Calculated properties

## TiTa3Nb2Ru6 (P4mm)
BEEF-vdW results
heat of formation: -0.37 eV per atom

## tetragonal V4CoNi4 (I4/mmm)
DFT-r2SCAN results
heat of formation: -0.09 eV per atom

## TaSi3C2Ge2 (P-4m2)
DFT-HSE06 results
remark: doubtful: it includes the strain energy of another functional's geometry
heat of formation: 0.18 eV per atom

## orthorhombic cadmium metaborate (Cccm)
SCAN results
remark: doubtful: it includes the strain energy of another functional's geometry
heat of formation: -2.18 eV per atom

## rhombohedral ScSbY2O6 (R3)
MACE-MPA-0 (machine-learned potential) results
heat of formation: -3.03 eV per atom

## rhombohedral CdHg2Zn2Se5 (R3m), R3m ordering, 12% unlike pairs
DFT (LDA) results
remark: doubtful: it includes the strain energy of another functional's geometry
heat of formation: -0.38 eV per atom

## orthorhombic Ca3MgZn3 (Imm2)
PET-OMAD-S (machine-learned potential) results
heat of formation: -0.17 eV per atom

## tetragonal NpRu2Ge2 (I4/mmm)
DFT-PBEsol results
heat of formation: -0.23 eV per atom

## hexagonal Pd6In2SnSb (P-6m2)
DFT-r2SCAN results
heat of formation: -0.43 eV per atom

## WMoS4, sheet
rSCAN results
remark: doubtful: it includes the strain energy of another functional's geometry
heat of formation: -0.98 eV per atom

## Ga5NAs4 (Imm2)
revTPSS results
remark: doubtful: it includes the strain energy of another functional's geometry
heat of formation: -0.22 eV per atom

## Mg2Cu3ZnS6 (P2/m)
DFT-r2SCAN results
heat of formation: -0.73 eV per atom